Calculations on a (001) film of La$_{3}$Pt$_{3}$P$_{2}$ (thickness: approx. 8 Å, indexing: ordered cell, substitution: Au for outermost Pt) with PBEsol yield a mean distance to the closest neighbouring atom of 2.723 Å, an out-of-plane distance between the outermost atoms of 5.943 Å and a nearest-neighbor distance between a substituted site and the rest of the film of 2.549 Å.
Calculations on a neutral Tl-on-Bi antisite (site 2 of 3) in Cs4TlBi3 in Pmm2 (32-atom cell, from the pure elements) with r²SCAN yield a defect formation energy of 1.30 eV.
With HSE06, we obtain for the (100) surface of MgAgZn2 in I-4m2 (6.1 Å film) (remark: doubtful: the cell's symmetry or starting geometry may have kept it from a lower structure) an E$_{vac}$ − E$_{F}$ of 3.96 eV.
With HSE12s, we obtain for the (101) surface of TiNb4Ge3 in I4/mcm (11.2 Å film) a computed energy band gap of 0.00 eV.
Calculations on Sb substituting for Pb (SbPb) in pyrite-type PbO$_{2}$ (1/8 substitution) with SevenNet-l3i5 (machine-learned potential) yield a substitution energy of -2.52 eV.
Calculations on a (010) slab of Ag$_{2}$MnCr$_{2}$S$_{6}$ in C2/m, no. 12 (5.1 Å slab) with HSE06 (remark: doubtful) yield an electron affinity χ of 4.63 eV.
Calculations on neutral interstitial H (H$_{\mathrm{i}}$) in ordered AlP$_{0.75}$As$_{0.125}$Sb$_{0.125}$ in Amm2, no. 38 (32 atoms per supercell, pure elements as reference) with r2SCAN+SOC (remark: doubtful: it includes the strain energy of another functional's geometry) yield a defect formation energy of 2.13 eV.
With r²SCAN, we obtain for a neutral Cu-site vacancy (VCu) (next to 4 Al, 4 Co and 4 Cu) in CoCu$_{4}$Al$_{2}$ in I4mm, no. 107 (35 atoms per supercell, pure elements as reference) (remark: doubtful: the cells may be in different spin or electronic states, so their differences needn't come from the stated change) a defect formation energy of 0.83 eV.